Relaxed structures from a DFT study of interstitial Ag in YAl3N4 (Cm)

They can include metastable forms and reference structures, such as a clean host or a free molecule. Learned potentials proposed many of the starting structures, and made any amorphous part.

A periodic cell (AgAl27N36Y9, charge +1), relaxed in r2SCAN with forces of up to 0.23 eV/Å left:
73
Lattice="0 -9.8123 0 9.1326 0 5.0285 -8.6343 -4.9061 5.0669" pbc="T T T"
N 0.189 -1.642 1.35
N 0.206 -8.176 1.397
N 0.219 -4.934 1.384
Al 1.889 -1.649 2.084
Al 1.831 -8.209 2.284
N 2.786 -6.541 2.261
Al 1.853 -4.893 2.265
Al -1.267 -8.155 2.499
Al -1.258 -4.94 2.485
Al -1.281 -1.636 2.466
Al 4.677 -6.552 2.685
N -1.213 -3.275 3.426
N 4.781 -1.653 3.424
N -1.248 -9.821 3.454
N -1.161 -6.542 3.493
N 4.817 -8.252 3.552
N 4.815 -4.861 3.556
N -4.568 -9.828 3.79
N -4.514 -3.308 3.809
N -4.625 -6.565 3.934
N 1.263 -1.639 3.967
N 1.255 -8.245 4.112
N 1.28 -4.853 4.105
Al -5.492 -8.235 4.396
Al -5.479 -4.905 4.402
Al 6.397 -1.642 4.44
Al 0.347 -9.837 4.511
Al 6.437 -8.188 4.493
Al 6.436 -4.909 4.493
Al 0.373 -3.26 4.494
Al 0.423 -6.543 4.558
Y 3.223 -1.628 4.927
Y -2.65 -13.084 5.099
Y -8.463 -11.461 5.077
Y -2.755 -9.876 5.087
Y -8.554 -8.197 5.093
Y 3.252 -8.213 5.071
Y -2.714 -6.567 5.05
Y -8.544 -4.902 5.094
Y 3.266 -4.848 5.09
Ag -5.321 -11.814 5.361
N -2.562 -8.209 6.388
N 3.399 -6.538 6.36
N -2.553 -4.934 6.402
N -2.571 -11.471 6.505
N 3.435 -9.941 6.459
N 0.042 -9.806 6.488
N 6.131 -8.124 6.484
N 0.113 -6.551 6.549
N 6.126 -4.954 6.487
N 0.044 -3.294 6.48
N 3.45 -3.109 6.484
N 6.096 -1.632 6.475
N -5.786 -8.22 6.555
N -5.787 -4.903 6.566
Al 5.29 -9.706 7.043
Al 5.293 -3.358 7.046
Al -0.871 -8.175 7.144
Al 5.115 -6.543 7.109
Al -0.837 -11.451 7.188
Al -0.86 -4.937 7.155
Al 1.736 -9.747 7.388
Al 1.751 -3.324 7.395
Al -4.002 -8.204 7.53
Al 1.888 -6.544 7.474
Al -4.003 -4.91 7.531
Al 3.663 -11.4 7.93
N 1.844 -11.44 8.22
N 2.009 -8.192 8.426
N 2.023 -4.889 8.425
N -1.343 -8.177 9.024
N -1.335 -4.92 9.031
N -1.312 -11.453 9.062

A periodic cell (AgAl27N36Y9, charge +3, atomic moments summing to 1.6 μB), relaxed in r2SCAN with forces of up to 0.18 eV/Å left:
73
Lattice="0 -9.8123 0 9.1326 0 5.0285 -8.6343 -4.9061 5.0669" pbc="T T T"
Y 0.037 -3.256 0.026
N 0.176 -4.925 1.341
N 0.145 -8.177 1.374
N 0.192 -1.615 1.363
N 2.448 -6.527 2.083
Al 1.878 -1.63 2.1
Al 1.78 -4.788 2.245
Al 1.735 -8.293 2.29
Al -1.296 -8.155 2.518
Al -1.277 -4.938 2.482
Al -1.276 -1.626 2.472
N -1.187 -3.277 3.397
N 4.734 -1.655 3.438
N -1.291 -9.814 3.486
N 4.799 -8.239 3.541
N -1.173 -6.53 3.486
N 4.79 -4.888 3.525
N -4.723 -9.845 3.738
N -4.528 -3.249 3.836
N -4.629 -6.557 3.943
N 1.27 -11.432 3.981
N 1.25 -8.25 4.109
N 1.294 -4.839 4.085
Al -5.494 -4.908 4.404
Al 6.371 -1.646 4.433
Al 0.325 -9.831 4.533
Al 6.413 -8.272 4.547
Al -5.564 -8.159 4.451
Al 0.423 -6.532 4.538
Al 6.398 -4.834 4.543
Al 0.393 -3.252 4.482
Y 3.215 -11.399 4.991
Y -8.598 -11.46 5.055
Y -2.852 -9.877 5.059
Y 3.241 -8.217 5.089
Y -2.706 -6.579 5.068
Y -8.539 -4.907 5.073
Y 3.262 -4.831 5.098
Y -2.597 -3.312 5.066
Ag -5.204 -11.937 5.504
N -2.449 -11.469 6.388
N -2.581 -8.247 6.387
N 3.384 -6.54 6.355
N -2.569 -4.944 6.419
N 0.078 -9.788 6.497
N -5.802 -8.195 6.539
N 6.113 -8.139 6.497
N 0.095 -6.557 6.528
N 6.097 -4.944 6.495
N 0.047 -3.32 6.459
N 3.437 -3.105 6.518
N 6.112 -1.641 6.469
N 3.454 -9.911 6.572
N -5.808 -4.884 6.557
Al 5.328 -9.759 7.014
Al -0.728 -11.453 7.117
Al -0.88 -8.181 7.134
Al 5.095 -6.55 7.12
Al 5.288 -3.33 7.051
Al -0.869 -4.956 7.154
Al 1.726 -9.731 7.45
Al 1.724 -3.353 7.392
Al -4.027 -8.202 7.527
Al 1.859 -6.542 7.459
Al -4.03 -4.911 7.523
Al -3.343 -11.469 7.95
Al 3.595 -11.478 8.019
N 1.767 -11.463 8.241
N 2.028 -4.901 8.415
N 1.98 -8.164 8.452
N -1.504 -11.456 8.977
N -1.375 -8.17 9.014
N -1.347 -4.938 9.033

A periodic cell (AgAl27N36Y9, charge -1), relaxed in r2SCAN with forces of up to 0.24 eV/Å left:
73
Lattice="0 -9.8123 0 9.1326 0 5.0285 -8.6343 -4.9061 5.0669" pbc="T T T"
Y 0.09 -3.285 0.052
N 0.174 -4.996 1.349
N 0.173 -1.574 1.348
N 0.039 -8.188 1.461
N 2.783 -3.285 1.645
Al 1.763 -4.944 2.303
Al 1.763 -1.623 2.298
Al -1.358 -4.951 2.433
Al -1.359 -1.613 2.433
N 2.744 -9.785 2.46
Al -1.435 -8.19 2.544
N 2.745 -6.595 2.47
Al 1.512 -8.19 2.569
Al 4.667 -9.798 2.659
Al 4.669 -6.583 2.656
N -1.269 -3.281 3.36
N -1.361 -9.859 3.513
N -1.361 -6.517 3.51
N 4.89 -4.89 3.476
N -4.41 -3.28 3.476
N 4.889 -1.681 3.475
N 4.954 -8.19 3.601
Al -5.497 -11.574 3.806
N -4.705 -9.835 3.794
N -4.702 -6.534 3.797
Al -5.497 -4.798 3.805
N 1.095 -11.486 4.102
N 1.095 -4.891 4.107
Al -5.561 -8.186 4.244
N 0.947 -8.188 4.299
Al 6.47 -4.938 4.458
Al 0.256 -3.283 4.511
Al 6.468 -1.626 4.459
Al 0.204 -9.87 4.623
Al 6.503 -8.189 4.569
Al 0.202 -6.507 4.623
Y 3.144 -8.19 4.82
Y 3.189 -4.987 4.862
Y 3.186 -1.576 4.859
Y -8.378 -11.53 5.042
Y -8.376 -4.849 5.044
Y -2.747 -3.29 4.998
Y -2.895 -9.865 5.097
Y -2.889 -6.518 5.096
Ag -5.658 -13.093 5.805
N 3.363 -3.283 6.136
N 3.34 -9.78 6.256
N 3.342 -6.599 6.256
N -2.632 -11.505 6.43
N -2.6 -8.193 6.367
N 6.085 -4.967 6.377
N -2.634 -4.882 6.433
N 6.084 -1.596 6.38
N 6.059 -8.188 6.517
N -0.048 -3.284 6.458
N -0.021 -9.839 6.562
N -0.022 -6.539 6.561
Al 5.176 -3.281 6.748
Al 5.067 -9.786 6.971
Al 5.069 -6.587 6.97
Al -0.903 -11.477 7.173
Al -0.909 -8.189 7.151
Al -0.904 -4.902 7.175
Al 1.765 -3.281 7.168
Al 1.794 -9.793 7.319
Al 1.795 -6.58 7.319
Al -3.992 -8.191 7.579
N 1.928 -11.479 8.129
N 1.927 -4.894 8.129
N 1.931 -8.187 8.379
N -1.306 -8.187 9.034
N -1.244 -11.472 9.062
N -1.242 -4.905 9.064

A periodic cell (AgAl27N36Y9, charge -3), relaxed in r2SCAN with forces of up to 0.22 eV/Å left:
73
Lattice="0 -9.8123 0 9.1326 0 5.0285 -8.6343 -4.9061 5.0669" pbc="T T T"
Y 0.142 -3.188 0.134
N -0.108 -4.938 1.345
N -0.216 -8.266 1.491
N -0.009 -1.505 1.484
Al 1.577 -4.741 2.199
Al 1.533 -8.572 2.273
Al 1.663 -1.623 2.323
Al -1.461 -11.381 2.646
Al -1.477 -4.891 2.608
Al -1.535 -8.18 2.697
N 2.842 -9.987 2.788
Al 4.732 -9.821 2.76
N 5.046 -8.15 3.641
N -1.427 -6.487 3.618
N -1.421 -3.261 3.585
N -4.569 -3.189 3.568
N -1.539 -9.817 3.734
N 5.165 -4.917 3.665
N 5.036 -1.645 3.658
N -4.786 -9.598 3.761
N -4.767 -6.388 3.926
N 1.061 -4.83 4.034
N 0.98 -11.496 4.136
Al -5.444 -11.421 4.075
N 0.922 -8.211 4.107
Al -5.618 -4.616 4.134
Al -5.676 -8.027 4.392
Al 0.222 -6.513 4.54
Al 0.179 -3.273 4.621
Al 0.141 -9.839 4.662
Y 3.091 -8.156 4.709
Y 3.225 -4.952 4.723
Al 6.539 -1.486 4.71
Al 6.579 -8.212 4.765
Al 6.681 -4.941 4.792
Y 3.135 -1.545 4.817
Y -8.381 -4.863 5.069
Y -2.992 -12.987 5.185
Y -8.248 -11.593 5.223
Y -2.923 -6.529 5.215
Y -3.149 -9.829 5.346
N -6.414 -13.544 5.568
N 3.38 -3.3 6.07
N 3.368 -9.722 6.177
N 3.34 -6.537 6.175
N -6.297 -8.058 6.338
N -2.181 -11.421 6.458
N 6.048 -11.346 6.544
N -2.353 -8.177 6.467
N 0.081 -6.475 6.512
N -2.602 -4.858 6.492
Ag -5.527 -11.568 6.629
N 0.23 -9.77 6.605
N 5.995 -8.098 6.609
N 6.041 -4.902 6.559
N 0.128 -3.3 6.555
Al 5.079 -3.227 6.877
Al 5.011 -9.681 7.043
Al -0.61 -8.15 7.133
Al 4.971 -6.497 7.089
Al -0.51 -11.429 7.207
Al -0.839 -4.86 7.2
Al 1.866 -6.482 7.305
Al 1.922 -3.273 7.252
Al 1.978 -9.723 7.404
Al -3 -11.458 8.049
Al -3.032 -8.16 8.122
N 1.978 -11.427 8.235
N 1.955 -4.874 8.179
N 1.883 -8.07 8.362
N -1.245 -14.676 9.104
N -1.221 -11.478 9.12
N -1.322 -8.124 9.091

A periodic cell (AgAl27N36Y9, charge -2, atomic moments summing to 0.5 μB), relaxed in r2SCAN with forces of up to 0.23 eV/Å left:
73
Lattice="0 -9.8123 0 9.1326 0 5.0285 -8.6343 -4.9061 5.0669" pbc="T T T"
Y 0.135 -3.17 0.122
N -0.083 -4.937 1.333
N -0.198 -8.263 1.501
N 0.006 -1.483 1.47
Al 1.599 -4.697 2.177
Al 1.537 -8.597 2.265
Al 1.673 -1.634 2.316
Al -1.443 -11.375 2.634
Al -1.459 -4.898 2.593
N 2.84 -9.988 2.736
Al 4.728 -9.822 2.748
Al -1.53 -8.174 2.695
N -1.414 -6.485 3.614
N -1.384 -3.265 3.557
N -4.541 -3.171 3.603
N -1.516 -9.811 3.73
N 5.03 -8.163 3.652
N 5.15 -4.903 3.677
N 5.031 -1.638 3.657
N -4.811 -9.659 3.815
N -4.771 -6.396 3.934
Al -5.502 -11.459 4.049
N 1.091 -4.842 4.011
N 0.989 -11.496 4.127
N 0.96 -8.196 4.084
Al -5.609 -4.611 4.14
Al -5.685 -8.039 4.41
Al 0.235 -6.51 4.536
Al 0.165 -9.833 4.649
Al 0.204 -3.28 4.602
Y 3.105 -8.175 4.749
Al 6.538 -1.487 4.706
Y 3.135 -11.351 4.812
Al 6.559 -8.226 4.772
Y 3.232 -4.942 4.754
Al 6.665 -4.926 4.794
Y -8.387 -4.843 5.051
Y -2.918 -13.001 5.156
Y -8.318 -11.6 5.199
Y -2.916 -6.534 5.209
Y -3.111 -9.834 5.332
N -6.391 -13.447 5.552
N 3.379 -3.281 6.097
N 3.365 -9.739 6.208
N 3.343 -6.538 6.187
N -6.294 -8.048 6.328
N -2.244 -11.434 6.475
N 6.056 -11.347 6.549
N -2.358 -8.18 6.464
N 0.086 -6.475 6.509
N -2.601 -4.861 6.488
N 0.105 -3.302 6.538
N 0.205 -9.777 6.591
N 5.985 -8.114 6.632
N 6.04 -4.898 6.572
Ag -5.53 -11.567 6.659
Al 5.087 -3.217 6.892
Al 5.009 -9.71 7.071
Al -0.617 -8.146 7.136
Al 4.972 -6.497 7.098
Al -0.544 -11.435 7.199
Al -0.843 -4.868 7.2
Al 1.898 -3.274 7.247
Al 1.868 -6.484 7.314
Al 1.949 -9.728 7.402
Al -3.028 -11.455 8.084
Al -3.039 -8.153 8.12
N 1.943 -11.431 8.239
N 1.963 -4.868 8.186
N 1.882 -8.079 8.361
N -1.242 -14.674 9.105
N -1.25 -11.478 9.123
N -1.321 -8.123 9.09

A periodic cell (AgAl27N36Y9, atomic moments summing to 0.6 μB), relaxed in r2SCAN with forces of up to 0.15 eV/Å left:
73
Lattice="0 -9.8123 0 9.1326 0 5.0285 -8.6343 -4.9061 5.0669" pbc="T T T"
Y 0.057 -3.283 0.051
N 0.054 -8.19 1.446
N 0.168 -4.982 1.354
N 0.167 -1.587 1.356
N 2.787 -3.283 1.562
N 2.743 -9.771 2.304
N 2.743 -6.609 2.307
Al 1.787 -4.94 2.26
Al 1.787 -1.627 2.259
Al -1.349 -4.953 2.441
Al -1.351 -1.613 2.443
Al -1.411 -8.189 2.54
Al 1.554 -8.191 2.515
Al 4.646 -9.803 2.643
Al 4.648 -6.579 2.641
N -1.255 -3.283 3.362
N -1.338 -9.856 3.509
N -1.336 -6.521 3.506
N 4.84 -4.888 3.485
N 4.839 -1.683 3.486
N 4.92 -8.191 3.59
N -4.457 -3.275 3.617
Al -5.494 -11.49 3.707
Al -5.495 -4.877 3.705
N -4.69 -9.811 3.804
N -4.688 -6.553 3.805
N 1.142 -11.485 4.082
N 1.144 -4.893 4.083
Al -5.571 -8.184 4.317
N 0.993 -8.189 4.259
Al 6.434 -4.928 4.464
Al 0.286 -3.284 4.492
Al 6.434 -1.636 4.464
Al 0.232 -9.864 4.605
Al 6.478 -8.189 4.552
Al 0.231 -6.514 4.605
Y 3.153 -8.191 4.86
Y 3.195 -4.959 4.925
Y 3.192 -1.608 4.925
Y -2.669 -3.287 5.048
Y -8.418 -11.513 5.054
Y -2.87 -9.857 5.094
Y -2.865 -6.528 5.093
Y -8.417 -4.869 5.055
Ag -5.598 -13.091 5.7
N 3.341 -9.786 6.291
N 3.343 -6.596 6.29
N 3.38 -3.285 6.258
N -2.631 -11.488 6.444
N -2.61 -8.193 6.378
N 6.064 -4.959 6.415
N -2.634 -4.898 6.445
N 6.065 -1.603 6.415
N 6.072 -8.188 6.506
N -0.015 -6.547 6.55
N -0.051 -3.284 6.455
N -0.014 -9.831 6.551
Al 5.193 -3.28 6.839
Al 5.085 -9.762 6.985
Al 5.086 -6.612 6.985
Al -0.907 -11.459 7.178
Al -0.921 -8.189 7.151
Al -0.909 -4.919 7.179
Al 1.731 -3.282 7.213
Al 1.773 -9.773 7.335
Al 1.774 -6.603 7.335
Al -4.018 -8.19 7.563
N 1.902 -11.468 8.16
N 1.901 -4.907 8.158
N 1.932 -8.187 8.404
N -1.34 -8.188 9.032
N -1.276 -11.461 9.064
N -1.275 -4.915 9.066

A periodic cell (AgAl27N36Y9, charge +2, atomic moments summing to 0.7 μB), relaxed in r2SCAN with forces of up to 0.18 eV/Å left:
73
Lattice="0 -9.8123 0 9.1326 0 5.0285 -8.6343 -4.9061 5.0669" pbc="T T T"
N 0.149 -8.175 1.371
N 0.174 -4.932 1.351
N 0.178 -1.633 1.356
N 2.459 -6.537 2.13
Al 1.869 -1.646 2.097
Al 1.742 -8.293 2.29
Al 1.782 -4.799 2.259
Al -1.303 -8.159 2.51
Al -1.285 -4.933 2.485
Al -1.296 -1.625 2.464
N -1.203 -3.275 3.409
N 4.753 -1.66 3.432
N -1.262 -9.814 3.464
N 4.812 -8.245 3.53
N -1.176 -6.533 3.484
N 4.796 -4.89 3.528
N -4.618 -9.827 3.791
N -4.541 -3.265 3.846
N -4.632 -6.555 3.941
N 1.255 -11.442 3.976
N 1.236 -8.253 4.11
N 1.278 -4.837 4.098
Al -5.515 -8.222 4.396
Al -5.496 -4.91 4.411
Al 0.329 -9.837 4.528
Al 0.418 -6.537 4.54
Al 6.404 -4.839 4.544
Al 0.377 -3.25 4.494
Al 6.369 -1.644 4.451
Al 6.415 -8.266 4.55
Y 3.212 -1.626 4.968
Y -8.577 -11.463 5.051
Y -2.798 -9.883 5.059
Y -8.565 -8.177 5.083
Y 3.236 -8.207 5.059
Y -2.713 -6.585 5.062
Y -8.543 -4.907 5.079
Y 3.257 -4.829 5.097
Y -2.629 -3.307 5.068
Ag -5.247 -11.901 5.493
N -2.437 -11.488 6.405
N -2.581 -8.235 6.393
N 3.381 -6.532 6.35
N -2.565 -4.947 6.411
N 3.407 -9.911 6.466
N 0.063 -9.787 6.495
N 6.103 -8.129 6.492
N 0.096 -6.555 6.534
N 6.094 -4.935 6.497
N 0.065 -3.318 6.478
N 3.436 -3.113 6.521
N 6.086 -1.623 6.48
N -5.808 -8.205 6.556
N -5.815 -4.909 6.574
Al 5.242 -9.713 7.047
Al -0.728 -11.454 7.128
Al -0.884 -8.179 7.139
Al 5.088 -6.54 7.119
Al 5.267 -3.324 7.063
Al -0.866 -4.951 7.153
Al 1.738 -9.725 7.4
Al 1.749 -3.336 7.409
Al -4.03 -8.204 7.521
Al 1.868 -6.543 7.462
Al -4.026 -4.923 7.522
Al -3.374 -11.472 7.933
Al 3.622 -11.402 8.033
N 1.783 -11.438 8.238
N 1.993 -8.171 8.432
N 2.021 -4.9 8.426
N -1.484 -11.455 8.994
N -1.363 -8.169 9.026
N -1.346 -4.936 9.034

A periodic cell (AgAl27N36Y9, charge -1), relaxed in r2SCAN with forces of up to 0.12 eV/Å left:
73
Lattice="0 -9.8123 0 9.1326 0 5.0285 -8.6343 -4.9061 5.0669" pbc="T T T"
N 0.234 -8.173 1.421
N 0.234 -4.943 1.419
N 0.231 -1.65 1.392
N 2.789 -9.825 2.446
N 2.788 -3.287 2.442
Al -1.281 -8.205 2.524
Al 1.719 -8.237 2.532
Al -1.28 -4.904 2.525
Al 1.716 -4.874 2.531
Al -1.3 -1.647 2.495
Al 1.757 -1.65 2.46
Al 4.684 -9.819 2.684
Al 4.684 -3.288 2.682
Al 4.869 -6.552 2.845
N 2.82 -6.547 2.925
N -1.351 -9.838 3.497
N -4.561 -9.741 3.481
N -1.352 -6.555 3.48
N -4.552 -3.385 3.47
N -1.354 -3.266 3.496
Al -5.444 -11.475 3.599
N 5.036 -8.228 3.649
N -4.52 -6.556 3.632
N 5.038 -4.877 3.647
N 5.015 -1.648 3.569
N 1.029 -11.46 4.222
N 0.991 -8.21 4.271
N 0.984 -4.895 4.268
Al 6.628 -8.212 4.529
Al 6.627 -4.897 4.529
Al 6.605 -1.646 4.485
Al 0.18 -9.845 4.634
Al 0.185 -6.554 4.611
Al 0.175 -3.26 4.633
Y 3.199 -8.11 4.843
Y 3.195 -4.97 4.835
Y 3.206 -1.64 4.833
Y -8.308 -11.464 5.041
Y -2.981 -13.078 5.052
Y -2.973 -9.852 5.054
Y -8.284 -8.208 5.088
Y -2.881 -6.555 5.111
Y -8.274 -4.905 5.088
Ag -5.484 -11.473 5.931
N 3.4 -9.77 6.19
N 3.401 -3.322 6.193
N -2.657 -8.231 6.422
N 6.237 -8.2 6.418
N 3.457 -6.532 6.403
N -2.657 -4.882 6.425
N 6.239 -4.912 6.415
N 6.197 -1.646 6.381
N -0.066 -13.092 6.54
N -2.619 -11.464 6.461
N -0.062 -9.825 6.542
N -0.112 -6.554 6.528
Al 5.253 -9.836 6.785
Al 5.261 -3.27 6.782
Al 5.41 -6.556 6.888
Al -0.891 -11.46 7.171
Al 1.739 -9.831 7.181
Al -0.935 -8.214 7.168
Al 1.643 -6.551 7.241
Al -0.933 -4.892 7.169
Al 1.733 -3.271 7.178
N 1.917 -11.458 8.057
N 1.904 -8.184 8.144
Al 3.715 -4.987 8.141
N 1.896 -4.915 8.137
Al 3.72 -8.132 8.192
N -1.18 -11.46 9.067
N -1.125 -8.183 9.08
N -1.123 -4.922 9.081

A periodic cell (AgAl27N36Y9, charge -2, atomic moments summing to 0.5 μB), relaxed in r2SCAN with forces of up to 0.13 eV/Å left:
73
Lattice="0 -9.8123 0 9.1326 0 5.0285 -8.6343 -4.9061 5.0669" pbc="T T T"
N 0.212 -4.958 1.379
N 0.209 -1.61 1.379
N 0.053 -8.191 1.477
N 2.75 -3.282 2.382
Al -1.328 -4.928 2.469
Al 1.726 -4.927 2.462
Al -1.33 -1.636 2.469
Al 1.727 -1.636 2.457
Al -1.437 -8.19 2.554
Al 1.54 -8.184 2.586
N 2.749 -9.801 2.659
Al 4.682 -9.808 2.697
N 2.75 -6.57 2.675
Al 4.682 -6.569 2.699
Al 4.643 -3.284 2.68
N -4.475 -3.284 3.449
N -1.293 -3.281 3.415
N -1.432 -9.853 3.523
N -1.43 -6.524 3.521
N -4.645 -9.803 3.594
N 5.004 -8.19 3.603
N -4.635 -6.569 3.596
N 4.979 -4.917 3.57
N 4.982 -1.647 3.566
Al -5.504 -11.503 3.752
Al -5.502 -4.878 3.75
N 0.993 -11.448 4.218
N 0.992 -4.927 4.222
N 0.899 -8.188 4.315
Al 6.563 -8.189 4.544
Al 6.568 -4.928 4.487
Al 6.57 -1.636 4.486
Al 0.118 -9.848 4.644
Al 0.118 -6.528 4.644
Al 0.208 -3.281 4.587
Y 3.148 -8.19 4.765
Y 3.172 -4.991 4.835
Y 3.172 -1.581 4.827
Y -2.824 -3.286 5.007
Y -8.31 -11.516 5.072
Y -3.014 -9.835 5.102
Y -8.335 -8.189 5.083
Y -3.007 -6.546 5.104
Y -8.302 -4.866 5.073
Ag -5.678 -13.094 5.726
N 3.369 -3.283 6.113
N 3.368 -9.745 6.259
N 3.374 -6.644 6.27
N -2.668 -11.488 6.425
N -2.679 -8.193 6.427
N -2.665 -4.893 6.426
N 6.165 -4.923 6.373
N 6.163 -1.643 6.374
N 6.1 -8.19 6.457
N -0.089 -3.281 6.502
N -0.114 -9.837 6.553
N -0.116 -6.541 6.552
Al 5.178 -3.283 6.738
Al 5.194 -9.878 6.852
Al 5.201 -6.501 6.854
Al -0.942 -11.478 7.176
Al 1.687 -9.842 7.207
Al -0.953 -8.19 7.172
Al 1.684 -6.537 7.208
Al -0.94 -4.897 7.177
Al 1.753 -3.282 7.151
N 1.902 -11.467 8.08
N 1.844 -8.188 8.149
Al 3.657 -8.182 8.137
N 1.903 -4.909 8.076
N -1.184 -11.471 9.074
N -1.182 -8.188 9.077
N -1.179 -4.903 9.076

A periodic cell (AgAl27N36Y9, charge +2, net moment 1 μB), relaxed in HSE06 with forces of up to 0.16 eV/Å left:
73
Lattice="0 -9.8123 0 9.1326 0 5.0285 -8.6343 -4.9061 5.0669" pbc="T T T"
N 0.162 -4.929 1.336
N 0.139 -8.174 1.355
N 0.179 -1.632 1.355
N 2.426 -6.539 2.104
Al 1.871 -1.647 2.101
Al 1.73 -8.301 2.282
Al 1.77 -4.793 2.251
Al -1.297 -8.162 2.511
Al -1.28 -4.936 2.487
Al -1.292 -1.628 2.467
N -1.205 -3.279 3.413
N 4.748 -1.658 3.441
N -1.263 -9.816 3.466
N 4.812 -8.244 3.539
N -1.176 -6.537 3.487
N 4.797 -4.889 3.536
N -4.615 -9.831 3.798
N -4.624 -6.553 3.939
N -4.541 -3.259 3.851
N 1.26 -11.442 3.981
N 1.244 -8.254 4.108
N 1.285 -4.836 4.095
Al -5.511 -8.219 4.387
Al -5.492 -4.905 4.402
Al 0.333 -9.836 4.525
Al 0.421 -6.537 4.54
Al 0.377 -3.251 4.494
Al 6.368 -1.642 4.454
Al 6.416 -8.271 4.555
Al 6.405 -4.83 4.551
Y -8.593 -11.459 5.044
Y 3.211 -1.629 4.973
Y -2.788 -9.877 5.059
Y -8.561 -8.17 5.082
Y 3.24 -8.215 5.064
Y -2.708 -6.582 5.065
Y -8.54 -4.916 5.079
Y 3.262 -4.833 5.098
Y -2.627 -3.311 5.067
Ag -5.241 -11.892 5.493
N 3.379 -6.534 6.344
N -2.445 -11.49 6.398
N -2.584 -8.231 6.391
N -2.57 -4.945 6.409
N 3.408 -9.914 6.464
N 0.06 -9.786 6.494
N 6.104 -8.129 6.495
N 0.095 -6.553 6.536
N 6.096 -4.936 6.5
N 0.064 -3.317 6.478
N 3.435 -3.119 6.516
N 6.081 -1.623 6.486
N -5.813 -8.203 6.558
N -5.821 -4.909 6.577
Al -0.73 -11.455 7.115
Al 5.245 -9.712 7.055
Al -0.887 -8.176 7.141
Al 5.086 -6.54 7.114
Al 5.269 -3.328 7.071
Al -0.871 -4.949 7.153
Al 1.737 -9.725 7.399
Al 1.748 -3.342 7.408
Al -4.031 -8.203 7.524
Al 1.87 -6.544 7.46
Al -4.029 -4.921 7.524
Al -3.346 -11.471 7.948
Al 3.626 -11.401 8.026
N 1.791 -11.441 8.245
N 1.994 -8.172 8.433
N 2.02 -4.904 8.43
N -1.49 -11.454 8.986
N -1.356 -8.165 9.032
N -1.34 -4.937 9.04

A periodic cell (AgAl27N36Y9, charge +1), relaxed in HSE06:
73
Lattice="0 -9.8123 0 9.1326 0 5.0285 -8.6343 -4.9061 5.0669" pbc="T T T"
N 0.19 -1.642 1.345
N 0.205 -8.169 1.388
N 0.216 -4.938 1.376
Al 1.89 -1.65 2.083
Al 1.829 -8.21 2.284
N 2.787 -6.543 2.253
Al 1.852 -4.895 2.261
Al -1.26 -8.158 2.503
Al -1.252 -4.942 2.49
Al -1.277 -1.639 2.466
Al 4.676 -6.554 2.687
N -1.212 -3.276 3.431
N 4.783 -1.653 3.431
N -1.248 -9.824 3.458
N -1.165 -6.544 3.5
N 4.814 -8.254 3.558
N 4.81 -4.86 3.561
N -4.567 -9.83 3.786
N -4.514 -3.305 3.813
N -4.623 -6.563 3.932
N 1.271 -1.638 3.969
N 1.259 -8.246 4.112
N 1.285 -4.851 4.103
Al -5.491 -8.234 4.386
Al -5.478 -4.903 4.393
Al 6.4 -1.642 4.444
Al 0.349 -9.837 4.511
Al 6.436 -8.189 4.49
Al 6.433 -4.906 4.492
Al 0.377 -3.259 4.494
Al 0.427 -6.542 4.558
Y 3.232 -1.628 4.936
Y -2.654 -13.085 5.094
Y -8.48 -11.459 5.068
Y -2.755 -9.872 5.081
Y -8.548 -8.198 5.095
Y 3.251 -8.217 5.074
Y -2.712 -6.566 5.059
Y -8.537 -4.901 5.096
Y 3.265 -4.846 5.096
Ag -5.331 -11.807 5.354
N -2.565 -8.21 6.385
N 3.397 -6.538 6.359
N -2.555 -4.931 6.399
N -2.583 -11.469 6.492
N 3.432 -9.934 6.458
N 0.038 -9.806 6.489
N 6.137 -8.121 6.482
N 0.112 -6.55 6.546
N 6.129 -4.956 6.487
N 0.04 -3.292 6.482
N 3.445 -3.116 6.485
N 6.093 -1.632 6.483
N -5.783 -8.219 6.553
N -5.787 -4.905 6.568
Al 5.292 -9.7 7.042
Al -0.873 -8.172 7.146
Al 5.115 -6.544 7.107
Al 5.294 -3.363 7.051
Al -0.849 -11.45 7.181
Al -0.861 -4.939 7.155
Al 1.731 -9.748 7.389
Al 1.746 -3.326 7.398
Al -4.001 -8.203 7.534
Al 1.886 -6.547 7.472
Al -4.001 -4.912 7.534
Al 3.667 -11.398 7.921
N 1.853 -11.442 8.232
N 2.004 -8.194 8.431
N 2.018 -4.894 8.429
N -1.336 -8.176 9.028
N -1.327 -4.92 9.035
N -1.316 -11.452 9.057
